[r2SCAN meta-GGA] V14OsSb [R-3m]: formation energy from the elements = -0.2 eV atom⁻¹
[PBEsol, Reuss's bound at 300 K] Pb3Zr5As [P63/mcm, hexagonal]: Reuss-averaged bulk modulus at 300 K (PBEsol) = 107.4 GPa